## amorphous InGaZnO4 of low density (4.75 g/cm³), O atom (of a hydroxyl; neighbours Ga at 1.96 Å (which has 4 O), In at 2.20 Å (6 O), In at 2.49 Å (6 O); H at 0.982 Å; 0.98 Å from the defect) at interstitial H (charge +1; as a hydroxyl; nearest metals Zn at 2.4 Å, Ga at 2.5 Å, Ga at 2.6 Å, In at 2.8 Å and In at 3.0 Å)
LAK on r2SCAN geometries results
remark: such values missed their lab check; a learned potential made the glass; includes a lasting rearrangement of the glass
nuclear quadrupole coupling constant C_Q of ¹⁷O: -5.40 MHz
asymmetry ηQ of the quadrupole coupling tensor: 0.66